Simulation summary

## reaction Ir(MeCp)(chd)* → Ir(cyclo[CH2CHCHCHCHCH])(MeCp)* + H* on Ir(111) precovered with 1.2 (MeCp) per nm², 1.61 nm² cell, chd: 1,3-cyclohexadiene
harmonic transition-state theory on rev-vdW-DF2 results
remark: this method missed its lab check on clean surfaces' barriers; any barrier to entering the layer is left out; may be too fast, as any rise to the separated fragments isn't counted
log₁₀ of the reaction probability per gas-surface collision at 300 °C, without blocking by the layer: -1.3

## the gas-phase ion-pair formation e⁻ + Ru(CO)3(thf) → Ru(CO)3⁻ + THF⁺ + e⁻, thf: tetrahydrofuran
r²SCAN-D4//ωB97X-D3(BJ) results
remark: not checked against measurements
thermodynamic threshold energy at 0 K: 8.25 eV

## aqueous conversion of [Ce(C2H6O7P2)(H2O)7]²⁺ (tricapped trigonal prismatic, singlet, ligand bound by 2 phosphoryl O, protonated at alcohol O and phosphoryl O ×2) to [Ce(C2H7O7P2)(OH)(H2O)6]²⁺ (tricapped trigonal prismatic, singlet, ligand bound by 2 phosphoryl O, protonated at alcohol O and phosphoryl O ×3), balanced by liquid water; ligand, in any protonation state: 1-hydroxyethane-1,1-diphosphonate
ωB97M-V/SMD//B3LYP-D4 with no outer waters results
remark: not checked against measurements
standard-state Gibbs free energy change (25 °C): 13.5 kJ mol⁻¹

## α-cristobalite SiO2(101) with 4.9 single silanols per nm², reaction O-H* + PO(OMe)3 → O-PO(OMe)2* + MeOH (first ligand exchange), 1.63 nm² cell
HSE06-D3(BJ)//r²SCAN+rVV10 results
remark: r2SCAN+rVV10 missed its lab check on barriers
forward reaction barrier from the adsorbed state: 2.00 eV
transition-state energy relative to the separated reactants: 0.77 eV
reverse activation energy from the adsorbed products: 1.92 eV

## Nb₅N₆ (space group P6₃/mcm), relaxed using the r2SCAN functional
r²SCAN + Boltzmann transport with a constant mean free path results
remark: not checked against measurements
orbital MR (B ⊥ I, Bλ = 100 T nm, three-axis average): 2.3 %
orbital MR (B ⊥ I, Bλ = 1000 T nm, three-axis average): 43 %
relative resistivity change from orbital motion in a longitudinal magnetic field, averaged over three axes at Bℓ = 100 T nm: 0.93 %
relative resistivity change from orbital motion in a longitudinal magnetic field, averaged over three axes at Bℓ = 1000 T nm: 16 %

## gas-phase ion-pair formation e⁻ + SiEt → Si⁻ + C2H5⁺ + e⁻
ωB97M-V//ωB97X-D3(BJ) results
remark: not checked against measurements
thermodynamic threshold energy at 0 K: 9.55 eV

## gaseous RhF4, name: rhodium tetrafluoride
ωB97X-D3(BJ) results
Hirshfeld charge of the rhodium atom: 0.88 e
partial charge per F atom (Hirshfeld): -0.22 e
Hirshfeld Nα − Nβ for the Rh atom: 2.07
Hirshfeld spin population on each F atom: 0.23

## adsorbate-free β-Si₃N₄(10-10), surface N atom (bonded to 2 Si, and to Al of the adsorbate; level with the adsorbate-free surface's top heavy atom; one of 2 alike) beside reacted AlMe2Cl (split into CH3Al (on N), CH3 (on Si) and Cl (on Si)), coverage 0.76 × 10¹⁴ cm⁻²
HSE06 ΔSCF on r²SCAN+rVV10 geometries results
remark: its lab check passed, but had no case like this; other products may be lower
EB(N 1s) (adsorbate-free surface E_vac = 0, calibrated to one experimental line): 402.62 eV
N 1s BE shift from the substrate signal: -0.97 eV